Computed values

formula & symmetry & case & functional & remark & result \\
\hline
SiO$_{2}$(101) surface in the α-cristobalite phase with a silanol number of 4.9 OH/nm² (single silanols) & - & etch step (*O)2(*S)SiF + H(g) → (*O)2SiHF + *S• (H• breaking the Si-S back bond, from the Si side; S in place of one of the site's O neighbours), lateral cell size: 1.63 nm² & r2SCAN+rVV10 & so low a frequency is only rough & lower limit of the transition-state imaginary vibrational frequency 162 cm^-1 \\
In$_{2}$O$_{3}$ glass & - & reaction In-O + NH3 → In-NH2 + H-O of one molecule with one In-O bond, attack at the In of one InO5 unit, on a typical 2.15 Å bond whose leaving O is shared by 4 In at 99°, 102° and 107° to it & r2SCAN+rVV10 & a learned potential made the glass; other bonds change too & zero-point contribution to the precursor-state energy (referenced to the gas-phase molecule and pristine glass) 0.11 eV \\
initially bare (110)-oriented rutile TiO$_{2}$ after a surface uptake of 5.2 × 10¹⁴ HBr/cm² & - & in-plane supercell area: 1.15 nm2 & HSE06//r2SCAN+rVV10 & a rebuilt layer, which a real surface needn't reach; sensitive to the slab's thickness & valence band maximum of the slab's upper half relative to vacuum -7.35 eV; vacuum-referenced CBM projected on the upper half of the slab -5.26 eV \\
gaseous Cr(CO)5(PF3) & - & name: pentacarbonyl(trifluorophosphine)chromium & G0W0@ωB97X-D3(BJ)//ωB97X-D3(BJ) & not checked against measurements & vertical ionization energy from occupied level 19 (counted from the HOMO, degenerate levels as one) 39.9 eV \\
bare GaSb(110) & - & etch step *Ga + *SbH2 + HCl(g) → *Ga-Cl + SbH3(g) (HCl turning SbH2 into SbH3; once the site has reacted with 2 HCl), 1.58 nm² cell & rev-vdW-DF2//r2SCAN+rVV10 & not checked against measurements; a higher saddle may lie on the way; the saddle covers only a later part of the step & reaction barrier measured from the adsorbed initial state 0.61 eV; barrier height relative to the separated reactants 0.22 eV \\
MgZnO2 & Pmc21 & Rh on Mg's site, an ordered alloy & DD-RSH-CAM & - & shortest Rh–O bond length, q = +3 1.78 Å; rhodium displacement from the lattice site in the +3 charge state 0.33 Å; shortest Rh–O bond length, q = +2 1.87 Å; rhodium displacement from the lattice site in the +2 charge state 0.32 Å; shortest Rh–O bond length, q = +1 1.99 Å; rhodium displacement from the lattice site in the +1 charge state 0.06 Å \\
β-Si$_{3}$N$_{4}$ & - & Tc$_{Si}$, charge +2, spin 1/2, about Cs symmetry, nucleus: Si with 4 N at 1.71 to 1.78 Å, 3.05 Å from the atom with the most spin & PBEsol on HSE06 geometries & - & atomic spin population (Voronoi partitioning) 0.011 electrons \\
H-terminated Ge(110) (one H per top Ge) with 26.5 O per nm² adsorbed & - & reaction O(g) → O(surface), in-plane supercell area: 1.36 nm2 & HSE06//r2SCAN+rVV10 & r2SCAN+rVV10 missed its lab check on metals; a rebuilt layer, which a real surface needn't reach & mean energy change of the reaction on going from zero to this coverage -5.18 eV \\
gaseous Cr(CO)5(SMe2) & - & name: pentacarbonyl(dimethyl sulfide)chromium & ωB97M-V//ωB97X-D3(BJ) & - & ΔE$_{relax}$ (cation, neutral geometry → cation geometry) -0.37 eV \\
ceria (CeO$_{2}$) & Fm$\bar{3}$m & Ag$_{i}$ & DD-RSH-CAM & a lower state may be missing; less sure for a partly filled d or f shell; r2SCAN misplaces the host's 4f levels; a charge may not be stable; this method missed its lab check & triple donor level (+2/+3) above E$_{v}$ 1.12 eV; triple donor level (+2/+3) below E$_{c}$ 4.02 eV; double donor level (+1/+2) above E$_{v}$ 1.19 eV; double donor level (+1/+2) below E$_{c}$ 3.94 eV \\
I/Rh(111) with 5.4 I atoms nm⁻² adsorbed on the originally clean surface & - & in-plane supercell area: 0.75 nm2 & RPBE//r2SCAN+rVV10 & r2SCAN+rVV10 missed its lab check on level shifts; r2SCAN+rVV10's magnetism here may be an artefact & work function (WF) 4.08 eV; ΔWF vs. unmodified surface -0.91 eV \\
Si(111) slab with every first-layer Si singly terminated by H & - & surface Si atom (bonded to 3 Si, and to O of the adsorbate; level with the adsorbate-free surface's top heavy atom) beside reacted acetone (turned into C3H7O (with H from the slab, on Si)), coverage = 0.87/nm2 & r2SCAN+rVV10 & other products may be lower & min. Si-Si bond distance 2.34 Å; maximum Si–Si bond length 2.36 Å; surface–adsorbate Si–O bond length 1.65 Å \\
Ti2CN & I41/amd & F trapped at a vacancy of Ti & RPBE on rescaled r2SCAN geometries & not checked against measurements; the lowest interstitial has a host atom off its site, which may take a high barrier to reach; in the undisturbed crystal it would dissolve less, bind to vacancies much more strongly and perhaps move faster & log10 of the vacancy-to-host-atom ratio at which half of the fluorine is trapped at 100 °C -52.4; log10 of the vacancy-to-host-atom ratio at which half of the fluorine is trapped at 400 °C -29.1; log10 of the vacancy-to-host-atom ratio at which half of the fluorine is trapped at 800 °C -18.4 \\
Al$_{3}$InAs$_{4}$ & P$\bar{4}$3m & Be$_{Al}$, ordered alloy, elemental reference states for all atomic chemical potentials & rev-vdW-DF2 with HSE06 band edges & not checked against measurements & formation energy with the Fermi level at midgap 0.61 eV; energetically most favorable charge state, Fermi level halfway between VBM and CBM -1 e \\
bare monoclinic ZrO$_{2}$(001) substrate & - & ordered monolayer of the phosphonic acid C18H39O3P (R-PO(OH)2 → RPO3H* + H*, R = octadecyl, H* on a surface anion), Γ = 2.48 molecules nm⁻², 2/cell & BEEF-vdW on rev-vdW-DF2 geometries & not checked against measurements; the surface may rebuild to a lower form; protons moved, so the layer isn't quite the equation's product; includes a rearrangement of the surface & SAM formation energy per molecule vs the unfunctionalized surface and gas-phase precursor (negative if exothermic) -3.60 eV \\
a-Ga-Zn-O (cation ratio Ga:Zn = 1:5) & - & Zn atom (bonded to 4 O at 1.95 to 2.09 Å), melt-quench model no. 4, without defects & HSE06 on r2SCAN geometries & such values missed their lab check; a learned potential made the glass; the sign means little, as η is near 1 & zinc-67 quadrupolar coupling C_Q 8.3 MHz \\
w-AlN & - & Zn$_{Al}$–Mg$_{Al}$ complex, charge +1, spin 3/2, about C1 symmetry, nucleus: N with 2 Al at 1.87 Å, 1 Zn at 2.00 Å and 1 Mg at 2.04 Å, 3.31 Å from the atom with the most spin & HSE06 & the ground state is unsure & PAW-sphere p spin population of the atom 0.372 electrons \\
a-In-Zn-O (cation ratio In:Zn = 1:5) & - & Zn atom (bonded to 4 O; 2.68 Å from the defect) at an O vacancy holding two H (charge 0; as two H on metals; the missing O was bonded to 4 Zn; nearest metals Zn at 1.9 Å, Zn at 1.9 Å, Zn at 2.3 Å, Zn at 2.4 Å and Zn at 3.1 Å) & r²SCAN & not checked against measurements; a learned potential made the glass; with the core hole its sign may differ & Zn 1s BE shift (initial state only) vs. mean Zn BE of the defect-free film -0.07 eV; Zn 1s binding energy shift without final-state effects, relative to the same atom in the absence of the defect 0.19 eV \\
dangling bond of N3≡Ga• type near the SiO$_{2}$ interface with both polar faces of Al$_{0.25}$Ga$_{0.75}$N & - & 0.6 Å into the Al0.25Ga0.75N from interface 1, the metal face, (0001), of Al0.25Ga0.75N against SiO2, total charge 0, reaction: among the atoms of Ga• + HCl, a step that breaks Ga-Cl, Ga-H, Ga-O and Cl-H and forms Al-Cl and O-H & LC-ωPBE & one path at one site in one model; not checked against measurements & ΔE$_{rxn}$ -0.89 eV \\
a-Ga-Zn-O (cation ratio Ga:Zn = 5:1) & - & O atom (of a hydroxyl; neighbours Ga at 1.94 Å (which has 3 O), Ga at 2.03 Å (6 O), Zn at 2.10 Å (5 O); H at 1.019 Å; 1.02 Å from the defect) at interstitial H (charge -1; as a hydroxyl; nearest metals Zn at 2.5 Å, Ga at 2.5 Å, Ga at 2.6 Å, Ga at 2.6 Å and Ga at 2.8 Å) & r2SCAN ΔSCF & a learned potential made the glass; metals trap two of the electrons; without the cell's charged background, about 0.2 eV higher per unit of positive charge & oxygen 1s core-level binding energy minus its mean value in the film without defects 0.49 eV \\
bare tetragonal SrTiO3(001), TiO2-ended & - & ordered monolayer of the sulfonic acid C12H26O3S (R-SO3H → RSO3* + H*, R = dodecyl, H* on a surface anion) & r2SCAN+rVV10 on rev-vdW-DF2 geometries & this kind of calculation missed its lab check & surface density that minimises the energy per adsorbed molecule (2.2, 3.3 and 4.95 compared) 3.30 molecules/nm² \\
substitutional Mg at the Ni site 1.4 Å below the Al-terminated NiAl(100) surface & - & - & rev-vdW-DF2 & this method missed its lab check on pure metals; the clean slab may be magnetic & Mg-for-Ni substitutional energy E$_{subst}$ (reference states: pure solid Mg, pure ferromagnetic solid Ni) 1.89 eV \\
Si0.5Ge0.5(100)-(2×1), with one H on each dimer atom & - & etch step (*Ge)(*Si)(*SiH)GeH + H2O(g) → (*Ge)(*Si)GeH(OH) + *SiH2 (H2O breaking the Ge-Si dimer bond), at the Ge that starts bonded to H at 1.54, Si at 2.40, Si at 2.46 and Ge at 2.44 Å, whose 2.46 Å bond breaks, 1.22 nm² cell & r2SCAN+rVV10 & its k-points omit Γ, so the gap may be too wide; one random arrangement of the alloy & theoretical band gap of the thin slab before the reaction step, including surface states 1.68 eV; theoretical HOMO–LUMO gap of the thin slab at the transition state, including surface states 1.58 eV; theoretical gap between the highest occupied and lowest unoccupied levels of the thin slab with adsorbed products, including surface states 1.74 eV \\
hydrogen loss from adsorbed CH$_{3}$C(CH$_{2}$)N (CH$_{3}$C(CH$_{2}$)N* → CH$_{2}$C(CH$_{2}$)N* + H*) on the Ni/Si-terminated NiSi(010) slab with bulk axes b < a < c & - & - & r2SCAN+rVV10//rev-vdW-DF2 & the same calculation in rev-vdW-DF2 missed its lab check & forward activation barrier from the adsorbed reactant 0.65 eV \\